First-principles data

formula, symmetry, functional, inverse range of the screening [Å⁻¹]
Sc6MoO12, #148, a fit to the RPA's screening (on r²SCAN's bands), 1.44